| compound | space group | case | functional | remark | resonance frequency for phonon scattering [THz] |
|---|---|---|---|---|---|
| 4H-SiC | P6₃mc | Al on the C site (AlC), polytype: 4H, site: C (hexagonal), charge: -1 e | r2SCAN + T-matrix | not checked against measurements; the defect's scattering is probably a little low; a weak resonance can come from the cell's size | 6.0 |